DFT results

Al₂Ca₃Ge₂ in Immm; r2SCAN with spin–orbit coupling (remark: The undoped crystal's own electrons and holes change the coefficient by 10 μV/K or more up to 10²¹ per cm³ at 300 K, up to 10²¹ at 600 K and up to 10²¹ at 900 K, and the second set's often at heavier doping and lower temperature too. Those values, of which some even have their sign reversed, hang on the overlap, and on giving electrons and holes the same relaxation time. r2SCAN can close a real gap. HSE06 gives these bands no gap); undoped Seebeck coefficient (300 K) 0 μV/K; undoped Seebeck coefficient (600 K) -2 μV/K; undoped Seebeck coefficient (900 K) -4 μV/K
ordered ZnSiAs₁.₅P₀.₅ in C2; r2SCAN with spin–orbit coupling; undoped Seebeck coefficient (900 K) -62 μV/K